hexagonal close-packed elemental magnesium, (10-10)-plane biaxial strain: +3%; DFT (PBEsol) (remark: doubtful); lowest zone-center optical phonon frequency (negative if imaginary): 108.9 cm^-1